Simulation summary

Within ωB97M-V/SMD//B3LYP-D4, the first transition state in the aqueous cleavage of the Si-N bond of Si(OSiH3)(NH2)2-NHSiH3 (a cluster model of silicon oxynitride) by H2F3⁻ (3 further explicit waters, etchant at 1 mol/L, associative path; at this point: Si-F forms) is found to have a Wiberg bond order between the central Si and the leaving N of 0.82, a central Si atomic charge (IAO) of 1.81 e, an IAO partial charge of the leaving nitrogen atom of -1.18 e and a Wiberg bond order of the Si–F bond being formed of 0.15.
the third transition state in the aqueous cleavage of the Si-N bond of Si(OSiH3)3-NHSiH3 (a cluster model of silicon oxynitride) by H2F3⁻ (3 further explicit waters, etchant at 1 mol/L, associative path; at this point: Si-N breaks) was studied in ωB97M-V/SMD//B3LYP-D4, where its Wiberg bond order between the central Si and the leaving N equals 0.17, its central Si atomic charge (IAO) equals 1.95 e and its IAO partial charge of the leaving nitrogen atom equals -0.97 e.
the fourth transition state in the aqueous cleavage of the Si-N bond of SiCl(OH)2-NHSiH3 (a cluster model of nitride with leftover Cl) by HO2⁻ (keeping its O-O bond) (3 further explicit waters, etchant at 1 mol/L, associative path; at this point: Si-N breaks) was studied in ωB97M-V/SMD//B3LYP-D4, where its Wiberg bond order between the central Si and the leaving N equals 0.20, its central Si atomic charge (IAO) equals 1.68 e and its IAO partial charge of the leaving nitrogen atom equals -0.97 e.
Within ωB97M-V/SMD//B3LYP-D4, the fourth transition state in the aqueous cleavage of the Si-N bond of Si(NH2)2(OH)-NHSiH3 (a cluster model of silicon nitride) by HF2⁻ (1 further explicit water, etchant at 1 mol/L, associative path; at this point: Si-N breaks) is found to have a Wiberg bond order between the central Si and the leaving N of 0.22, a central Si atomic charge (IAO) of 1.80 e and an IAO partial charge of the leaving nitrogen atom of -0.97 e.
Within ωB97M-V/SMD//B3LYP-D4, the SiF3-NHCH3 cluster model of SiCN at the second transition state of Si–N cleavage by F⁻(aq) (3 further explicit waters, etchant at 1 mol/L, associative path; at this point: Si-O forms) is found to have a Wiberg bond order between the central Si and the leaving N of 0.68, a central Si atomic charge (IAO) of 1.96 e, an IAO partial charge of the leaving nitrogen atom of -0.84 e and a Wiberg bond order of the Si–O bond being formed of 0.17.
Within ωB97M-V/SMD//B3LYP-D4, the second intermediate in the aqueous cleavage of the Si-N bond of SiCl(OH)2-NHSiH3 (a cluster model of nitride with leftover Cl) by OH⁻ with N(CH3)4⁺ (3 further explicit waters, etchant at 1 mol/L, its parts already together, associative path; at this point: adduct) is found to have a Wiberg bond order between the central Si and the leaving N of 0.42, a central Si atomic charge (IAO) of 1.75 e and an IAO partial charge of the leaving nitrogen atom of -0.95 e.
the first activated complex in the rupture of the Si–N bond of Si(NH2)F2–NHSiH3 (a cluster mimicking silicon nitride) by H2F3⁻ in aqueous medium (3 further explicit waters, etchant at 1 mol/L, associative path; at this point: Si-F forms and H transfer) was studied in ωB97M-V/SMD//B3LYP-D4, where its Wiberg bond order between the central Si and the leaving N equals 0.81, its central Si atomic charge (IAO) equals 1.94 e, its IAO partial charge of the leaving nitrogen atom equals -1.20 e and its Wiberg bond order of the Si–F bond being formed equals 0.12.
Within ωB97M-V/SMD//B3LYP-D4, TS2 of aqueous Si-N scission by OH⁻ (silicon nitride modeled as the cluster SiF3-N(SiH3)2) (no further explicit waters, etchant at 1 mol/L, associative path; at this point: Si-N breaks and H transfer) is found to have a Wiberg bond order between the central Si and the leaving N of 0.13, a central Si atomic charge (IAO) of 2.07 e and an IAO partial charge of the leaving nitrogen atom of -1.37 e.
Within ωB97M-V/SMD//B3LYP-D4, the first transition state in the aqueous cleavage of the Si-N bond of Si(NH2)2-NH in the ring Si(NH2)2NH(SiH2NH)3 (a cluster model of silicon nitride) by HF2⁻ (3 further explicit waters, etchant at 1 mol/L, associative path; at this point: Si-F forms) is found to have a Wiberg bond order between the central Si and the leaving N of 0.79, a central Si atomic charge (IAO) of 1.74 e, an IAO partial charge of the leaving nitrogen atom of -1.18 e and a Wiberg bond order of the Si–F bond being formed of 0.14.
Within ωB97M-V/SMD//B3LYP-D4, the third intermediate in the aqueous cleavage of the Si-N bond of SiF3-NHSiH3 (a cluster model of silicon nitride) by F⁻ (6 further explicit waters, etchant at 1 mol/L, associative path; at this point: adduct) is found to have a Wiberg bond order between the central Si and the leaving N of 0.44, a central Si atomic charge (IAO) of 1.97 e, an IAO partial charge of the leaving nitrogen atom of -0.95 e and a Wiberg bond order of the new Si–O bond of 0.46.
Within ωB97M-V/SMD//B3LYP-D4, the second intermediate in the aqueous cleavage of the Si-N bond of SiCl(OH)2-NHSiH3 (a cluster model of nitride with leftover Cl) by two HF (3 further explicit waters, etchant at 1 mol/L, its parts already together, associative path; at this point: adduct) is found to have a Wiberg bond order between the central Si and the leaving N of 0.48, a central Si atomic charge (IAO) of 1.80 e, an IAO partial charge of the leaving nitrogen atom of -0.96 e and a Wiberg bond order of the new Si–F bond of 0.59.
the second transition state in the aqueous cleavage of the Si-N bond of Si(OH)3-NHSi(OH)3 (a cluster model of silicon nitride) by HF2⁻ with NH4⁺ (3 further explicit waters, etchant at 1 mol/L, its parts already together, associative path; at this point: H transfer) was studied in ωB97M-V/SMD//B3LYP-D4, where its Wiberg bond order between the central Si and the leaving N equals 0.60, its central Si atomic charge (IAO) equals 1.87 e and its IAO partial charge of the leaving nitrogen atom equals -1.12 e.
Within ωB97M-V/SMD//B3LYP-D4, the third intermediate in the aqueous cleavage of the Si-N bond of Si(NH2)2-NH in the ring Si(NH2)2NH(SiH2NH) (a cluster model of silicon nitride) by water (helped by H3PO4) (3 further explicit waters, etchant at 1 mol/L, associative path; at this point: adduct) is found to have a Wiberg bond order between the central Si and the leaving N of 0.59 and an IAO partial charge of the leaving nitrogen atom of -1.16 e.
Within ωB97M-V/SMD//B3LYP-D4, the first intermediate in the aqueous cleavage of the Si-N bond of Si(OH)F2-NHSiH3 (a cluster model of silicon nitride) by HO2⁻ (keeping its O-O bond) (3 further explicit waters, etchant at 1 mol/L, associative path; at this point: adduct) is found to have a Wiberg bond order between the central Si and the leaving N of 0.71, a central Si atomic charge (IAO) of 1.90 e and an IAO partial charge of the leaving nitrogen atom of -1.18 e.
the earliest intermediate in the water-mediated cleavage of the Si-N bond joining SiF3 to NHBH2 (a SiBN cluster model) in water (3 further explicit waters, in pure water, associative path; at this point: adduct) was studied in ωB97M-V/SMD//B3LYP-D4, where its Wiberg bond order between the central Si and the leaving N equals 0.70, its central Si atomic charge (IAO) equals 2.00 e, its IAO partial charge of the leaving nitrogen atom equals -0.97 e and its Wiberg bond order of the new Si–O bond equals 0.57.
Within ωB97M-V/SMD//B3LYP-D4, TS3 (Si–N hydrolysis assisted by NH3, Si nitride model cluster Si(NHSiH3)F2-NHSiH3, aqueous phase) (3 further explicit waters, etchant at 1 mol/L, associative path; at this point: H transfer) is found to have a Wiberg bond order between the central Si and the leaving N of 0.39, a central Si atomic charge (IAO) of 1.87 e and an IAO partial charge of the leaving nitrogen atom of -0.95 e.
the first transition state of wet H3PO4 etching of the Si-N bond in Si(NHSiH3)(NH2)2-NH2, a silicon nitride cluster model, with H3O⁺ in the solution (3 further explicit waters, etchant at 1 mol/L, its parts already together, associative path; at this point: Si-O forms) was studied in ωB97M-V/SMD//B3LYP-D4, where its Wiberg bond order between the central Si and the leaving N equals 0.86, its central Si atomic charge (IAO) equals 1.78 e, its IAO partial charge of the leaving nitrogen atom equals -1.05 e and its Wiberg bond order of the Si–O bond being formed equals 0.15.
the fourth transition state in the aqueous cleavage of the Si-N bond of Si(NH2)2(OH)-NHSiH3 (a cluster model of silicon nitride) by acid hydrolysis with H3O⁺ (1 further explicit water, etchant at 1 mol/L, associative path; at this point: Si-N breaks) was studied in ωB97M-V/SMD//B3LYP-D4, where its Wiberg bond order between the central Si and the leaving N equals 0.09, its central Si atomic charge (IAO) equals 1.86 e and its IAO partial charge of the leaving nitrogen atom equals -1.01 e.
Within ωB97M-V/SMD//B3LYP-D4, the first intermediate in the wet etching of silicon nitride by H2F3⁻(aq), modeled as Si-N bond breaking in the Si(NHSiH3)(NH2)2-NH2 cluster (3 further explicit waters, etchant at 1 mol/L, associative path; at this point: adduct) is found to have a Wiberg bond order between the central Si and the leaving N of 0.72, a central Si atomic charge (IAO) of 1.76 e, an IAO partial charge of the leaving nitrogen atom of -1.00 e and a Wiberg bond order of the new Si–F bond of 0.46.
Within ωB97M-V/SMD//B3LYP-D4, the third transition state in the aqueous cleavage of the Si-N bond of Si(NHSiH3)(NH2)2-NH2 (a cluster model of silicon nitride) by HO2⁻ (keeping its O-O bond) (3 further explicit waters, etchant at 1 mol/L, associative path; at this point: Si-N breaks) is found to have a Wiberg bond order between the central Si and the leaving N of 0.15, a central Si atomic charge (IAO) of 1.75 e and an IAO partial charge of the leaving nitrogen atom of -0.83 e.
TS2 of aqueous Si-N scission by OH⁻ (silicon nitride modeled as the cluster Si(OH)3-NH2) (2 further explicit waters, etchant at 1 mol/L, associative path; at this point: H transfer) was studied in ωB97M-V/SMD//B3LYP-D4, where its Wiberg bond order between the central Si and the leaving N equals 0.54, its central Si atomic charge (IAO) equals 1.84 e and its IAO partial charge of the leaving nitrogen atom equals -0.90 e.
Within ωB97M-V/SMD//B3LYP-D4, the first saddle point on the pathway for aqueous-phase Si–N cleavage by H3PO4 in a Si(OH)3–NH2 cluster representing silicon nitride (6 further explicit waters, etchant at 1 mol/L, associative path; at this point: Si-O forms) (remark: the vibrations don't confirm a saddle) is found to have a Wiberg bond order between the central Si and the leaving N of 0.50, a central Si atomic charge (IAO) of 1.89 e, an IAO partial charge of the leaving nitrogen atom of -0.78 e and a Wiberg bond order of the Si–O bond being formed of 0.17.
Within ωB97M-V/SMD//B3LYP-D4, the sixth transition state in the aqueous cleavage of the Si-N bond of Si(NH2)3-N(SiH3)2 (a cluster model of silicon nitride) by water (helped by H3PO4) (3 further explicit waters, etchant at 1 mol/L, associative path; at this point: H transfer) is found to have a Wiberg bond order between the central Si and the leaving N of 0.53, a central Si atomic charge (IAO) of 1.71 e and an IAO partial charge of the leaving nitrogen atom of -1.21 e.
the fourth transition state in the aqueous cleavage of the Si-N bond of SiF3-N(SiH3)2 (a cluster model of silicon nitride) by H2O2 (keeping its O-O bond) (3 further explicit waters, etchant at 1 mol/L, associative path; at this point: Si-O forms) was studied in ωB97M-V/SMD//B3LYP-D4, where its Wiberg bond order between the central Si and the leaving N equals 0.46, its central Si atomic charge (IAO) equals 1.96 e, its IAO partial charge of the leaving nitrogen atom equals -1.10 e and its Wiberg bond order of the Si–O bond being formed equals 0.12.
Within ωB97M-V/SMD//B3LYP-D4, the initial TS of water-driven Si–N bond breaking in SiF3–N(SiH3)2 (silicon nitride cluster model) in aqueous solution (1 further explicit water, in pure water, associative path; at this point: Si-O forms) (remark: the vibrations don't confirm a saddle) is found to have a Wiberg bond order between the central Si and the leaving N of 0.82, a central Si atomic charge (IAO) of 2.04 e, an IAO partial charge of the leaving nitrogen atom of -1.35 e and a Wiberg bond order of the Si–O bond being formed of 0.09.
Within ωB97M-V/SMD//B3LYP-D4, the first activated complex in the rupture of the Si–N bond of Si(NH2)(OH)2–N(SiH3)2 (a cluster mimicking silicon nitride) by H2PO4⁻ in aqueous medium (3 further explicit waters, etchant at 1 mol/L, associative path; at this point: Si-O forms) is found to have a Wiberg bond order between the central Si and the leaving N of 0.74, a central Si atomic charge (IAO) of 1.84 e, an IAO partial charge of the leaving nitrogen atom of -1.34 e and a Wiberg bond order of the Si–O bond being formed of 0.14.
the intermediate minimum on the reaction profile for Si–N scission by HF2⁻ in the water-solvated SiBN model cluster Si(NH2)3-NHBH2 (3 further explicit waters, etchant at 1 mol/L, associative path; at this point: adduct) was studied in ωB97M-V/SMD//B3LYP-D4, where its Wiberg bond order between the central Si and the leaving N equals 0.59, its central Si atomic charge (IAO) equals 1.74 e, its IAO partial charge of the leaving nitrogen atom equals -0.92 e and its Wiberg bond order of the new Si–F bond equals 0.32.